{"formula": "La2YSb2", "sg": "P4/mbm", "xc": "r2SCAN+rVV10", "calculated energy gap including spin-orbit interaction [eV]": 0.00}